Computed values

Calculations on InSc3O (space group Cmcm, orthorhombic) with r2SCAN yield an average interband ε₂ between 800 and 2500 nm of 19.